Simulation summary

At the PBE level, N₈Si₃Zr₃ [R3̄m] shows a formation enthalpy of -0.9 eV atom⁻¹.